Simulation summary

orthorhombic Sc3Ag4Ge4 in Immm / r²SCAN / mean imaginary dielectric constant ε₂ due to interband transitions at wavelengths of 800 to 2500 nm 21
tetragonal BaPdSi3 in I4mm / r²SCAN / mean imaginary dielectric constant ε₂ due to interband transitions at wavelengths of 800 to 2500 nm 32